CH₂C(C)O on the (111) surface of platinum was studied in rev-vdW-DF2, where its shortest interfacial C–Pt bond, adsorbate C to surface Pt equals 2.00 Å, its longest C–C bond in the adsorbed species equals 1.54 Å, its r(C–H) within the adsorbate equals 1.10 Å and its r(C–O) within the adsorbate equals 1.21 Å.